DFT results

Q: What does transition-state theory on optB88-vdW//r2SCAN+rVV10 (no better than guessing on published processes) give for the initial uptake of MoF6 with no inhibitor on clean Mo(110) vs. amorphous HfO2 with 6.7 OH/nm² (precursor supplied at 10 Pa) (remark: r2SCAN+rVV10 missed its lab check on sticking probabilities; first steps on ideal surfaces, not a film's selectivity; one patch of a glass that a learned potential made; this approach missed its lab check on selectivity; uptake on HfO2 may be too high; uptake on Mo(110) may be too high)?
A: The log10 of the uptake rate on Mo(110) over that on HfO2 (250 °C) is 0.0, the log10 of the uptake rate on Mo(110) over that on HfO2 (400 °C) is 0.0 and the log10 of the uptake rate on Mo(110) over that on HfO2 (550 °C) is 0.0.